Sn2(BF4)Cl3 (#157) by HSE06 -> calculated least direct gap 3.54 eV